Simulation summary

formula, system, method, remark, result
dissociation of adsorbed PH into adsorbed H and P on Mo(110), -, harmonic transition-state theory on optB88-vdW//rev-vdW-DF2, the same calculation in rev-vdW-DF2 missed its lab check on barriers, log10 of the forward rate coefficient in s⁻¹ at 200 °C 11.9; log10 of the forward rate coefficient in s⁻¹ at 300 °C 12.1; log10 of the forward rate coefficient in s⁻¹ at 400 °C 12.3; base-10 logarithm of the per-site reverse rate constant in s⁻¹ at 300 °C and unit coverages 5.3
CH3NCH2(ads) → CH3NCH(ads) + H(ads) on ε-TaN(10-11) (N termination), -, harmonic transition-state theory on RPBE//rev-vdW-DF2, -, log10 of the forward rate coefficient in s⁻¹ at 200 °C 7.4; log10 of the forward rate coefficient in s⁻¹ at 300 °C 8.3; log10 of the forward rate coefficient in s⁻¹ at 400 °C 9.0; base-10 logarithm of the per-site reverse rate constant in s⁻¹ at 300 °C and unit coverages 2.1; log10 of the reactive uptake coefficient per gas-surface collision at T = 300 °C 0.0
the reaction NH* → H* + N* on Si-terminated C49-TiSi2(021) (axes a < c < b), -, harmonic transition-state theory on optB88-vdW//rev-vdW-DF2, the same calculation in rev-vdW-DF2 missed its lab check on barriers, log10 of the forward rate coefficient in s⁻¹ at 200 °C 0.2; log10 of the forward rate coefficient in s⁻¹ at 300 °C 2.5; log10 of the forward rate coefficient in s⁻¹ at 400 °C 4.1; base-10 logarithm of the per-site reverse rate constant in s⁻¹ at 300 °C and unit coverages 0.6
the reaction TiNF3* → TiF3* + N* on N/Ti-terminated TiN(100), -, harmonic transition-state theory on RPBE//rev-vdW-DF2, the saddle has no imaginary mode on a rigid slab, log10 of the forward rate coefficient in s⁻¹ at 200 °C -13.7; log10 of the forward rate coefficient in s⁻¹ at 300 °C -8.8; log10 of the forward rate coefficient in s⁻¹ at 400 °C -5.3; base-10 logarithm of the per-site reverse rate constant in s⁻¹ at 300 °C and unit coverages 13.1
CCCHCHCC* dissociation into CCHCHCC* and C* on the Al/Ni-terminated NiAl(110) surface, -, harmonic transition-state theory on r2SCAN+rVV10//rev-vdW-DF2, the same calculation in rev-vdW-DF2 missed its lab check on barriers, log10 of the forward rate coefficient in s⁻¹ at 200 °C -7.2; log10 of the forward rate coefficient in s⁻¹ at 300 °C -3.7; log10 of the forward rate coefficient in s⁻¹ at 400 °C -1.3; base-10 logarithm of the per-site reverse rate constant in s⁻¹ at 300 °C and unit coverages 1.0
C2H6(ads) → 2 CH3(ads) on NiSi2(111) with Si termination, -, harmonic transition-state theory on RPBE//rev-vdW-DF2, "the reactant is unbound in this method, so this means little", log10 of the forward rate coefficient in s⁻¹ at 200 °C -10.1; log10 of the forward rate coefficient in s⁻¹ at 300 °C -6.1; log10 of the forward rate coefficient in s⁻¹ at 400 °C -3.3
reaction RuO(cod)* → Ru(cod)* + O* on Ru(0001), "cod: 1,5-cyclooctadiene", harmonic transition-state theory on optB88-vdW//rev-vdW-DF2, the same calculation in rev-vdW-DF2 missed its lab check on barriers, log10 of the forward rate coefficient in s⁻¹ at 200 °C 10.0; log10 of the forward rate coefficient in s⁻¹ at 300 °C 10.5; log10 of the forward rate coefficient in s⁻¹ at 400 °C 10.9; base-10 logarithm of the per-site reverse rate constant in s⁻¹ at 300 °C and unit coverages 9.4
"CH2CNCH2(a) → CH2N(a) + CH2C(a), RhAl(110), Al/Rh termination", -, harmonic transition-state theory on r2SCAN+rVV10//rev-vdW-DF2, the same calculation in rev-vdW-DF2 missed its lab check on barriers, log10 of the forward rate coefficient in s⁻¹ at 200 °C 2.1; log10 of the forward rate coefficient in s⁻¹ at 300 °C 4.1; log10 of the forward rate coefficient in s⁻¹ at 400 °C 5.6; base-10 logarithm of the per-site reverse rate constant in s⁻¹ at 300 °C and unit coverages 3.7
surface reaction CH3* + O* ⟶ CH2* + OH* on the Ir(111) slab, -, harmonic transition-state theory on optB88-vdW//rev-vdW-DF2, the same calculation in rev-vdW-DF2 missed its lab check on barriers, "200 °C forward rate constant per site at unit coverages, log10(k/s⁻¹) -1.7; 300 °C forward rate constant per site at unit coverages, log10(k/s⁻¹) 0.8; 400 °C forward rate constant per site at unit coverages, log10(k/s⁻¹) 2.5; base-10 logarithm of the per-site reverse rate constant in s⁻¹ at 300 °C and unit coverages 3.6"
"loss of one H atom from adsorbed CH3NH2 to the surface, forming CH3NH* and H*, on Si-terminated WSi2(112) in the tetragonal phase", -, harmonic transition-state theory on RPBE//rev-vdW-DF2, -, log10 of the forward rate coefficient in s⁻¹ at 200 °C 4.3; log10 of the forward rate coefficient in s⁻¹ at 300 °C 5.8; log10 of the forward rate coefficient in s⁻¹ at 400 °C 6.8; base-10 logarithm of the per-site reverse rate constant in s⁻¹ at 300 °C and unit coverages -1.3; log10 of the reactive uptake coefficient per gas-surface collision at T = 300 °C -5.1
elementary step CHCCHCHC* + * → CHCCH* + CHC* on Cu(111), -, harmonic transition-state theory on rev-vdW-DF2, this method missed its lab check on barriers, log10 of the forward rate coefficient in s⁻¹ at 200 °C -3.5; log10 of the forward rate coefficient in s⁻¹ at 300 °C -0.4; log10 of the forward rate coefficient in s⁻¹ at 400 °C 1.8; base-10 logarithm of the per-site reverse rate constant in s⁻¹ at 300 °C and unit coverages 7.4
surface reaction Rh(CH3C(O)CHC(CH2)O)(C2H4)2* = Rh(C2H4)2* + CH3C(O)CHC(CH2)O* at Rh(111), -, harmonic transition-state theory on optB88-vdW//rev-vdW-DF2, the same calculation in rev-vdW-DF2 missed its lab check on barriers, log10 of the forward rate coefficient in s⁻¹ at 200 °C 9.7; log10 of the forward rate coefficient in s⁻¹ at 300 °C 10.4; log10 of the forward rate coefficient in s⁻¹ at 400 °C 10.9; base-10 logarithm of the per-site reverse rate constant in s⁻¹ at 300 °C and unit coverages 9.4
"cleavage of iodine from surface-bound SiCl2I2, with SiCl2I and I both staying adsorbed, on TaSi2(10-12) terminated by silicon", -, harmonic transition-state theory on RPBE//rev-vdW-DF2, "the reactant is unbound in this method, so this means little", log10 of the forward rate coefficient in s⁻¹ at 200 °C 10.0; log10 of the forward rate coefficient in s⁻¹ at 300 °C 10.5; log10 of the forward rate coefficient in s⁻¹ at 400 °C 10.8
surface reaction CH2CO* + O* ⟶ CHCO* + OH* on the W(110) slab, -, harmonic transition-state theory on RPBE//rev-vdW-DF2, -, "200 °C forward rate constant per site at unit coverages, log10(k/s⁻¹) -1.2; 300 °C forward rate constant per site at unit coverages, log10(k/s⁻¹) 1.4; 400 °C forward rate constant per site at unit coverages, log10(k/s⁻¹) 3.2; base-10 logarithm of the per-site reverse rate constant in s⁻¹ at 300 °C and unit coverages 5.6"
the reaction cyclo[CH(SiH)CHCHCHCH]* → cyclo[CH(Si)CHCHCHCH]* + H* on Si-terminated hexagonal MoSi2(10-11), -, harmonic transition-state theory on RPBE//rev-vdW-DF2, -, log10 of the forward rate coefficient in s⁻¹ at 200 °C 11.9; log10 of the forward rate coefficient in s⁻¹ at 300 °C 12.0; log10 of the forward rate coefficient in s⁻¹ at 400 °C 12.2; base-10 logarithm of the per-site reverse rate constant in s⁻¹ at 300 °C and unit coverages 7.7
conversion of the ring species cyclo[CH2CH2CH2CH2CH]* to cyclo[CH2CH2CH2CHCH]* with release of H* onto Co/Si-terminated CoSi2(110), -, harmonic transition-state theory on RPBE//rev-vdW-DF2, -, log10 of the forward rate coefficient in s⁻¹ at 200 °C 7.0; log10 of the forward rate coefficient in s⁻¹ at 300 °C 8.1; log10 of the forward rate coefficient in s⁻¹ at 400 °C 8.9; base-10 logarithm of the per-site reverse rate constant in s⁻¹ at 300 °C and unit coverages 6.5